DFT results

PBE+D3(BJ) predicts that LiAg (R-3m) has a density of states within about 0.2 eV of the Fermi energy of 0.329 states/eV per atom and a mean Fermi velocity ⟨v_F⟩ of 10.12 10⁵ m/s.